Simulation summary

Formula; Symmetry; Case; Theory; Softest optical mode frequency at q = 0 (negative if unstable) [cm^-1]; Mean electronic dielectric constant ε∞
MgZnO2; R3m; at 0.5 gigapascals; DFT (PBEsol); 116.4; 3.858